DFT results

formula  symmetry  system  theory  remark  lowest Γ-point phonon frequency excluding acoustic modes (imaginary reported as negative) [cm-1]
TiMo3S4Te4  P3m1  -1% uniaxial strain along [11-20]  rVV10  -  14.11
K2SnBr4  C2/m  -  rev-vdW-DF2  doubtful: it relaxed to a cell whose proportions differ from the given one's by over 8%  34.94
Sr3PtO4  I4/mmm  on the lattice of Ba3PtO4  GGA-PBEsol  -  -113.9
Zn2Cd2STe3  C2  -  HSE  -  48.75